- Ba2TeSe (R-3m): DFT-HSE06 computed electronic band gap 2.39 eV
- K2MgSiO4 (Pca21), (101)-oriented surface: DFT-r2SCAN surface energy 0.81 J m⁻²
- rhombohedral perovskite HgTiO3 (R-3c): r²SCAN+U net magnetic moment μ 0.00 Bohr magnetons per atom
- KGa2Mo6N9 (P-6c2): DFT-r2SCAN B0 172 GPa
- LiMgOF (P4/mmm): HSEsol computed smallest valence-to-conduction band separation at the same k-point 7.36 eV, density ρ 3.20 g/cc, formation energy ΔEcp relative to the most competing phases 61 meV/atom
- Mn2RhTe2 (P-4m2): DFT-r2SCAN density ρ 7.13 g/cc, cohesive energy 3.73 eV/atom, density of states at the Fermi level 0.304 per eV per atom
- CsPt8Si8 (P4/m), interstitial helium: DFT-r2SCAN interstitial helium binding energy -0.15 eV, relaxation volume of one He interstitial 1.1 Å3, change in total magnetization of the cell upon insertion of one He atom 0.00 μB
- CsRbHf4Zr4N10 (Pmma): r²SCAN+rVV10 volume per atom 13.7 Å3/atom
- Zn3N2 (R-3m): DFT-r2SCAN surface energy weighted by Wulff facet area fractions 0.65 J m⁻², dominant facet family's share of the equilibrium crystal shape (ECS) area 64 %, Wulff shape flatness 1.11, elongation ratio of the Wulff shape 1, degree of sphericity of the equilibrium crystal habit 0.84, nanoparticle formation energy (size 5 nm) 0.049 eV/atom
- Li5GeS2 (P-3m1): r²SCAN+rVV10 computed electronic band gap 1.16 eV
- NaZn2BeGaSe5 (P212121): DFT-r2SCAN net magnetic moment μ 0.00 Bohr magnetons per atom
- Lu2Hf2WSi4 (Pnma): DFT-r2SCAN E_form -0.79 eV/atom
- silica sodalite (SiO2) (Im-3m), (100) surface: DFT-r2SCAN (remark: may be polar) surface energy 1.76 J m⁻² [experiment: SiO2 (amorphous): mean surface energy = 0.259 J/m² (296 K, heat of solution)]
- Na3VO4 (Pmn21), interstitial helium: DFT-r2SCAN change in total magnetization of the cell upon insertion of one He atom 0.00 μB
- Y4MgSi3 (I4/mcm): DFT-r2SCAN computed electronic band gap 0.00 eV
- CdIn2Sn2Se2S6 (Imm2): DFT-HSE06 computed smallest valence-to-conduction band separation at the same k-point 1.57 eV